Within HSE06 ΔSCF, an O atom (bonded to 1 Si at 1.67 Å and 1 Al at 1.85 Å with an angle of 134°; 3.7 Å from the defect's centre; 0.2 Å into the amorphous Al2O3 from the interface) at interstitial H (charge -1; 0.9 Å into the Si from the interface) in a stack of Al₂O₃ on (001) silicon (remark: atoms' shifts narrowly missed their lab check; one small model of the interface) is found to have an O 1s BE shift (reference: mean peak position inside the amorphous Al₂O₃, defect absent) of -0.85 eV. An O atom (bonded to 4 Hf at 1.95 to 2.36 Å; 3.0 Å from the defect's centre; 2.7 Å into the monoclinic HfO2 from the interface) at an O vacancy (charge +2; 3.5 Å into the monoclinic HfO2 from the interface) in a stack of interface model of monoclinic HfO₂(001) on a-SiO₂ was studied in PBEsol ΔSCF on HSE06 geometries (remark: atoms' shifts narrowly missed their lab check; one small model of the interface; atoms move off their sites; the defect has rebonded away from its first site), where its O 1s core-level shift (CLS) referenced to the mean binding energy within the m-HfO₂ in the absence of the defect equals 1.74 eV, its frozen-orbital (initial-state) contribution to the O 1s BE shift relative to the mean line of the defect-free monoclinic HfO₂ interior equals 1.66 eV and its final-state component of the O 1s CLS vs. the mean line in the interior of pristine m-HfO₂ equals 0.08 eV. Within r²SCAN ΔSCF, an O atom (neighbours In at 2.08 Å (which has 6 O), In at 2.09 Å (6 O), In at 2.19 Å (6 O); 2.63 Å from the defect) at interstitial H (charge -1; as H on metal; nearest metals In at 1.8 Å, Ga at 2.1 Å, In at 2.7 Å, In at 2.9 Å and In at 3.3 Å) in a-In-Ga-O (cation ratio In:Ga = 3:1) (remark: not checked against measurements; a learned potential made the glass; usually not the lowest form at this charge; without the cell's charged background, about 0.2 eV higher per unit of positive charge) is found to have a ΔBE(O 1s) relative to the O mean in the defect-free film of -0.92 eV. Within RPBE ΔSCF on r²SCAN+rVV10 geometries, an O atom (bonded to C, and to Ti of the surface; one of 4 alike) of intact adsorbed dicobalt hexacarbonyl tert-butylacetylene on clean C54 TiSi₂(001) surface (0.64 nm⁻² coverage) (remark: not checked against measurements; the thin slab distorts; the surface is metastable, as it has a lower form; partly dissociated, with a bond stretched by over 18%) is found to have a ΔE_B(O 1s) + Φ(adsorbate-free surface), relative to gaseous Co2(CO)6(HC≡CtBu), O bonded to C of -4.95 eV. An O atom (of a hydroxyl; neighbours Ga at 1.88 Å (which has 5 O), Zn at 2.01 Å (5 O); H at 0.972 Å; 0.97 Å from the defect) at interstitial H (charge -1; as a hydroxyl; nearest metals Ga at 2.4 Å, Zn at 2.5 Å, Zn at 2.7 Å, Ga at 3.2 Å and Ga at 3.2 Å) in a-Ga-Zn-O (cation ratio Ga:Zn = 2:1) was studied in LAK ΔSCF on r²SCAN geometries (remark: a learned potential made the glass; metals trap two of the electrons; without the cell's charged background, about 0.2 eV higher per unit of positive charge), where its ΔBE(O 1s) relative to the O mean in the defect-free film equals 1.34 eV. An O atom (bonded to 1 Si at 1.73 Å, 1 Zr at 2.14 Å and 1 Hf at 2.14 Å; 5.4 Å from the defect's centre; 0.3 Å into the amorphous SiO2 from the interface) at interstitial H (charge -1; 0.4 Å into the amorphous SiO2 from the interface) in a stack of orthorhombic Hf₀.₅Zr₀.₅O₂(100) slab supported on non-crystalline SiO₂ was studied in r²SCAN ΔSCF on HSE06 geometries (remark: atoms' shifts narrowly missed their lab check; one small model of the interface; the alloy is an ordered stand-in; includes this model's interface dipole), where its O 1s core-level binding-energy shift relative to the mean line inside the defect-free orthorhombic Hf₀.₅Zr₀.₅O₂ equals -0.27 eV. An O atom (bonded to 2 Al at 1.77 to 1.78 Å and 1 Hf at 2.04 Å; 3.7 Å from the defect's centre; 1.0 Å into the amorphous Al2O3 from the interface) at interstitial H (charge +1; 0.7 Å into the amorphous HfO2 from the interface) in a stack of amorphous HfO2 on amorphous Al2O3 was studied in PBEsol ΔSCF on HSE06 geometries (remark: atoms' shifts narrowly missed their lab check; one small model of the interface; includes a wider rearrangement of the stack), where its O 1s BE shift (reference: mean peak position inside the amorphous Al₂O₃, defect absent) equals 0.70 eV, its O 1s core-level shift in the initial-state approximation, relative to the average for atoms inside the amorphous Al₂O₃ in the absence of the defect equals 0.80 eV and its screening contribution to the O 1s binding-energy shift with respect to the average inside the a-Al₂O₃ without the defect equals -0.10 eV. Within r²SCAN ΔSCF on HSE06 geometries, an O atom (bonded to 1 H at 0.96 Å and 3 Ga at 1.98 to 2.14 Å; bonded to the added H; 1.3 Å into the β-Ga2O3 from the interface) at interstitial H (charge +1; 0.3 Å into the β-Ga2O3 from the interface) in a stack of amorphous SiO2 on β-Ga2O3(-201) (remark: atoms' shifts narrowly missed their lab check; one small model of the interface; a lower structure may be missing) is found to have a total O 1s core-level shift referenced to the mean line of defect-free β-Ga₂O₃ of 2.17 eV. Within HSE06 ΔSCF on r²SCAN geometries, an O atom (neighbours Ga at 1.83 Å (which has 4 O), Zn at 1.92 Å (4 O), Zn at 2.00 Å (3 O); 3.23 Å from the defect) at an O vacancy (charge 0; the missing O was bonded to 4 Zn; nearest metals Zn at 1.8 Å, Zn at 1.8 Å, Zn at 1.9 Å, Zn at 3.0 Å and Ga at 3.3 Å) in a-Ga-Zn-O (cation ratio Ga:Zn = 1:1) (remark: not checked against measurements; a learned potential made the glass) is found to have a ΔBE(O 1s) relative to the O mean in the defect-free film of -0.73 eV. An O atom (in CHO2; bonded to C, and to 2 La of the surface) of reacted HCOOH (split into CHO2 (on La) and H (on O)) on clean (0001) surface of hexagonal La₂O₃ (0.83 nm⁻² coverage) was studied in PBEsol ΔSCF on r²SCAN+rVV10 geometries (remark: its lab check passed, but had no case like this; the substrate's O line converged slowly; other products may be lower; a little less sure, as it converged slowly), where its O 1s binding energy shift relative to the substrate peak equals 2.95 eV. Within r²SCAN ΔSCF, an O atom (neighbours Ga at 1.82 Å (which has 4 O), Ga at 1.84 Å (3 O), Ga at 1.88 Å (5 O); 2.59 Å from the defect) at an O vacancy holding two H (charge 0; as two H on metals; the missing O was bonded to 3 Ga; nearest metals Ga at 1.7 Å, Ga at 1.9 Å, Ga at 2.3 Å, Ga at 3.3 Å and Ga at 3.4 Å) in a-Ga-Zn-O (cation ratio Ga:Zn = 5:1) (remark: not checked against measurements; a learned potential made the glass) is found to have a ΔBE(O 1s) relative to the O mean in the defect-free film of 0.04 eV. Within LAK ΔSCF on r²SCAN geometries, an O atom (neighbours Ga at 1.86 Å (which has 4 O), In at 2.12 Å (6 O), In at 2.30 Å (6 O), Zn at 2.39 Å (5 O)) in amorphous 2:3:1 indium-gallium-zinc oxide (sample 4, generated by quenching, no defect introduced) (remark: not checked against measurements; a learned potential made the glass) is found to have a ΔBE(O 1s) relative to the O mean in the defect-free film of -0.62 eV. Within r²SCAN ΔSCF on r²SCAN+rVV10 geometries, an O atom (bonded to C, and to Cu of the surface) of intact adsorbed acetic acid on Cu₂O(111) (clean surface) (0.81 nm⁻² coverage) (remark: not checked against measurements; another termination may be more stable; the surface is metastable, as it has a lower form; includes a rearrangement of the slab) is found to have an O 1s XPS chemical shift referenced to the O atom bonded to C in the free AcOH molecule of -0.17 eV, an O 1s CLS in the initial-state approximation, relative to O bonded to C in isolated AcOH molecules of 1.99 eV and a final-state component ΔE_final of the O 1s shift from O bonded to C in AcOH gas of -2.16 eV. An O atom (in C2H3O2; bonded to C, and to Ga of the surface; one of 2 alike) of the adsorbed product of the step OH* + AcOH → OAc* + H2O on hydroxylated (010) face of beta-Ga₂O₃ bearing 5.8 terminal and 5.8 bridging OH groups per square nanometer (0.73 nm⁻² coverage) was studied in r²SCAN ΔSCF on r²SCAN+rVV10 geometries (remark: not checked against measurements; the product may have lower forms), where its O 1s XPS chemical shift referenced to the O atom bonded to C in the free AcOH molecule equals -1.14 eV, its O 1s CLS in the initial-state approximation, relative to O bonded to C in isolated AcOH molecules equals 0.59 eV and its final-state component ΔE_final of the O 1s shift from O bonded to C in AcOH gas equals -1.73 eV. An O atom (bonded to 1 H at 0.96 Å and 3 Ga at 1.95 to 2.22 Å; bonded to the added H; 3.2 Å into the β-Ga2O3 from the interface) at interstitial H (charge +1; 4.0 Å into the β-Ga2O3 from the interface) in a stack of a-Al₂O₃ on (2̄01)-oriented β-Ga₂O₃ was studied in r²SCAN ΔSCF on HSE06 geometries (remark: atoms' shifts narrowly missed their lab check; one small model of the interface; the glass has partly ordered), where its total O 1s core-level shift referenced to the mean line of defect-free β-Ga₂O₃ equals 2.30 eV. Within PBEsol ΔSCF on r²SCAN+rVV10 geometries, an O atom (in HO2; bonded to H and O; donating an H bond to O) of reacted O2 (turned into HO2 (with H from the slab, on C)) on α-cristobalite SiO2(101) with 4.9 OCH3 per nm² (coverage 0.61 per nm²) (remark: not checked against measurements; other products may be lower; less sure, as electrons probably drifted into a level that the hole pulls down) is found to have an O 1s core-level shift with respect to O bound to 2 H atoms in gaseous H₂O of -1.74 eV. Within HSE06 ΔSCF on r²SCAN geometries, a nearest-neighbor B(Mg)–F(O) pair in MgO (charge +2, atom: O with 1 B at 1.41 Å and 4 Mg at 2.19 to 2.24 Å, 1.4 Å from the defect) (remark: such values missed their lab check) is found to have an O 1s core-level binding energy shift from the defect-free crystal of 2.78 eV. A hydroxyl's O at interstitial H (charge +1) in amorphous InGaZnO4 of low density (5.53 g/cm³) was studied in LAK ΔSCF on r²SCAN geometries (remark: a learned potential made the glass; without the cell's charged background, about 0.2 eV higher per unit of positive charge; some sites aren't minima in HSE06; some sites include a lasting rearrangement of the glass), where its mean O 1s core-level binding-energy shift over 37 sites (relative to the O mean in the defect-free film) equals 1.67 eV, its O 1s chemical shift with respect to the average O 1s binding energy in the defect-free film, lowest of 37 sites equals 0.71 eV, its O 1s binding energy minus its mean over O atoms in the defect-free film, highest of 37 sites equals 2.68 eV, its ΔBE(O 1s) vs. the defect-free film's O mean, avg. of the 7 sites bonded to 1 Ga + 2 Zn equals 2.01 eV and its site-averaged O 1s CLS in 2-fold indium coordination (6 sites, site BE minus mean O BE in the defect-free film) equals 1.42 eV. An O atom (bonded to H and C, and to Al of the surface; donating an H bond to O) of intact adsorbed acetic acid on hydroxylated α-Al₂O₃(11̄02) (4.1 terminal OH/nm², 4.1 bridging OH/nm²) (0.82 nm⁻² coverage) was studied in HSE06 ΔSCF on r²SCAN+rVV10 geometries (remark: not checked against measurements; a bond of the surface opens), where its XPS chemical shift of O 1s vs. O bonded to H and C in the free AcOH molecule equals -2.44 eV. Within r²SCAN ΔSCF, a nearest-neighbor F(O)–La(Zr) pair in ordered Hf₀.₅Zr₀.₅O₂ [Pc] (polar orthorhombic phase, Hf and Zr in alternate (001) planes, charge 0, on the O site with 2 Zr at 2.04 to 2.16 Å and 1 Hf at 2.13 Å, atom: O with 2 Hf at 2.11 to 2.23 Å, 1 Zr at 2.17 Å and 1 La at 2.39 Å, 2.4 Å from the defect) (remark: such values missed their lab check) is found to have an O 1s XPS chemical shift vs. the equivalent site in the defect-free crystal of -0.31 eV, an O 1s core-level binding energy shift relative to the average over O sites in the perfect crystal of -0.09 eV, an initial-state contribution to the O 1s core-level shift relative to the same site in the perfect crystal of -0.29 eV and a screening contribution to the O 1s binding-energy shift with respect to the corresponding site in the pristine crystal of -0.02 eV. Within HSE06 ΔSCF, an O atom (bonded to 1 Zn at 2.06 Å and 3 Hf at 2.15 to 2.20 Å; 4.7 Å from the defect's centre; 2.6 Å into the amorphous HfO2 from the interface) at an O vacancy (charge +2; 5.8 Å into the amorphous HfO2 from the interface) in a stack of all-amorphous HfO₂-on-InGa₃Zn₂O₈ stack (remark: atoms' shifts narrowly missed their lab check; one small model of the interface) is found to have an O 1s BE shift (reference: mean peak position inside the amorphous HfO₂, defect absent) of 1.03 eV. An O atom (in HO2; bonded to H and O, and to Ti of the surface; donating an H bond to O) of the adsorbed product of the step OH* + H2O2 → OOH* + H2O on hydroxylated anatase TiO₂(001) at a terminal OH coverage of 4.7 nm⁻² (0.78 nm⁻² coverage) was studied in r²SCAN ΔSCF on r²SCAN+rVV10 geometries (remark: not checked against measurements; the real surface's full reconstruction is left out; the product may have lower forms; less sure, as electrons probably drifted into a level that the hole pulls down), where its O 1s XPS chemical shift vs. O bonded to both H and O in the free H₂O₂ molecule equals -1.68 eV and its final-state term of the O 1s core-level binding energy shift relative to the free H₂O₂ molecule, O bonded to H and O equals -3.09 eV. Within HSE06 ΔSCF on r²SCAN+rVV10 geometries, an O atom (in C2F3O2; bonded to C, and to Zr of the surface; one of 2 alike) of reacted CF3COOH (split into C2F3O2 (on Zr) and H (on O)) on bare monoclinic ZrO2(-111) (coverage 0.75 per nm²) (remark: not checked against measurements; other products may be lower) is found to have an O 1s XPS chemical shift referenced to the O atom bonded to C in the free CF₃COOH molecule of -2.06 eV. An O atom (neighbours Zn at 1.99 Å (which has 4 O), Zn at 2.04 Å (4 O), Zn at 2.06 Å (4 O), In at 2.21 Å (5 O); 3.72 Å from the defect) at interstitial H (charge -1; as H on metal; nearest metals Zn at 1.7 Å, Zn at 1.7 Å, Zn at 2.5 Å, Zn at 2.7 Å and In at 3.0 Å) in amorphous 2:1:3 indium-gallium-zinc oxide was studied in LAK ΔSCF on r²SCAN geometries (remark: not checked against measurements; a learned potential made the glass; usually not the lowest form at this charge; includes a lasting rearrangement of the glass; without the cell's charged background, about 0.2 eV higher per unit of positive charge), where its ΔBE(O 1s) relative to the O mean in the defect-free film equals 0.38 eV. A random atom in amorphous 1:1:2 indium-gallium-zinc oxide (defect-free) was studied in r²SCAN ΔSCF (remark: not checked against measurements; a learned potential made the glass), where its ΔBE(O 1s) vs. the defect-free film's O mean, avg. of the 3 sites bonded to 1 In + 2 Zn equals -0.63 eV, its ΔBE(O 1s) vs. the defect-free film's O mean, avg. of the 9 sites bonded to 1 In + 3 Zn equals -0.09 eV, its mean Zn 2p core-level binding-energy shift over 16 sites (relative to the Zn mean in the defect-free film) equals -0.04 eV, its Zn 2p chemical shift with respect to the average Zn 2p binding energy in the defect-free film, lowest of 16 sites equals -0.52 eV and its Zn 2p binding energy minus its mean over Zn atoms in the defect-free film, highest of 16 sites equals 0.40 eV. Within HSE06 ΔSCF on r²SCAN geometries, a nearest-neighbor P(Si)–V(O) pair in zircon (ZrSiO₄) (charge +1, atom: O with 1 P at 1.60 Å and 2 Zr at 2.28 Å, 1.6 Å from the defect) (remark: such values missed their lab check) is found to have an O 1s core-level binding energy shift from the defect-free crystal of 0.60 eV. An O atom (bonded to 1 Si at 1.60 Å and 1 Ga at 1.80 Å with an angle of 118°; 5.2 Å from the defect's centre; 1.1 Å into the amorphous SiO2 from the interface at the Ga face (0001) of GaN) at an O vacancy with added H (charge -1; 0.9 Å into the amorphous SiO2 from the interface at the Ga face (0001) of GaN) in a stack of SiO₂/GaN system (polar GaN orientations) was studied in PBEsol ΔSCF on HSE06 geometries (remark: atoms' shifts narrowly missed their lab check; one small model of the interface; atoms move off their sites), where its O 1s BE shift (reference: mean peak position inside the amorphous SiO₂, defect absent) equals -1.76 eV, its O 1s core-level shift in the initial-state approximation, relative to the average for atoms inside the amorphous SiO₂ in the absence of the defect equals -0.88 eV and its screening contribution to the O 1s binding-energy shift with respect to the average inside the a-SiO₂ without the defect equals -0.88 eV. An O atom (neighbours Zn at 2.03 Å (which has 4 O), In at 2.18 Å (4 O), In at 2.42 Å (5 O), In at 2.42 Å (6 O); 2.07 Å from the defect) at an O vacancy (charge +2; the missing O was bonded to 1 In and 2 Zn; nearest metals Zn at 2.0 Å, Zn at 2.1 Å, In at 2.2 Å, Zn at 3.4 Å and Zn at 3.6 Å) in a-In-Zn-O (cation ratio In:Zn = 1:1) was studied in LAK ΔSCF on r²SCAN geometries (remark: not checked against measurements; a learned potential made the glass; without the cell's charged background, about 0.2 eV higher per unit of positive charge), where its ΔBE(O 1s) relative to the O mean in the defect-free film equals 0.22 eV. Within r²SCAN ΔSCF, an O atom (neighbours In at 2.06 Å (which has 6 O), In at 2.08 Å (5 O), In at 2.14 Å (6 O); 3.62 Å from the defect) at an O vacancy (charge 0; the missing O was bonded to 4 Zn; nearest metals Zn at 1.5 Å, Zn at 1.6 Å, Zn at 1.7 Å, Zn at 2.9 Å and Zn at 3.2 Å) in amorphous 5:1:6 indium-gallium-zinc oxide (remark: not checked against measurements; a learned potential made the glass) is found to have a ΔBE(O 1s) relative to the O mean in the defect-free film of -0.31 eV. Within PBEsol ΔSCF on HSE06 geometries, an O atom (bonded to 2 Si at 1.61 Å with an angle of 135°; 3.5 Å from the defect's centre; 2.2 Å into the amorphous SiO2 from the interface) at a Ge dangling bond (backed by two Ge and one Si) with added F (charge 0; 0.2 Å into the amorphous SiO2 from the interface) in a stack of SiO₂ film on a relaxed Si₀.₂₅Ge₀.₇₅(001) substrate (remark: atoms' shifts narrowly missed their lab check; one small model of the interface; the alloy is an ordered stand-in) is found to have an O 1s chemical shift relative to the same atom in the absence of the defect of -0.10 eV, an initial-state O 1s binding energy shift relative to the same atom in the defect-free structure of -0.14 eV and a contribution of final-state screening to the oxygen 1s XPS shift compared with the same atom without the defect of 0.04 eV. An O atom (neighbours Ga at 1.85 Å (which has 5 O), Ga at 2.00 Å (6 O), In at 2.13 Å (6 O); 2.84 Å from the defect) at interstitial H (charge -1; as H on metal; nearest metals Ga at 1.5 Å, Ga at 2.6 Å, Ga at 2.6 Å, In at 2.9 Å and Zn at 3.2 Å) in amorphous 1:4:1 indium-gallium-zinc oxide was studied in r²SCAN ΔSCF (remark: not checked against measurements; a learned potential made the glass; usually not the lowest form at this charge; includes a lasting rearrangement of the glass; without the cell's charged background, about 0.2 eV higher per unit of positive charge), where its ΔBE(O 1s) relative to the O mean in the defect-free film equals -0.42 eV. An O atom (bonded to 1 Ga at 1.84 Å and 2 In at 2.11 to 2.26 Å; 1.5 Å from the defect's centre; 5.0 Å into the amorphous InGaZnO4 from the interface) at interstitial H (charge +1; 4.0 Å into the amorphous InGaZnO4 from the interface) in a stack of amorphous HfO2 on amorphous InGaZnO4 was studied in r²SCAN ΔSCF on HSE06 geometries (remark: atoms' shifts narrowly missed their lab check; one small model of the interface), where its O 1s chemical shift relative to the same atom in the absence of the defect equals 0.59 eV.